Calculated properties

PET-OMat-S (machine-learned potential) gives NiPtCo₂ [Pmmm, #47] a K0 of 180 GPa. OFR2 gives Ni₇Fe₂ [P3̄1m, #162] a magnetic moment of 1.10 Bohr magnetons per atom. vdW-DF3-opt2 predicts that double perovskite Sr2AlTaO6 [Fm-3m] (+1.5% biaxial strain in the (110) plane, other dimensions held) has a calculated E_gap of 3.54 eV. PBEsol+DMFT gives MnAl2GeO6 [R3] a calculated E_gap of 4.18 eV.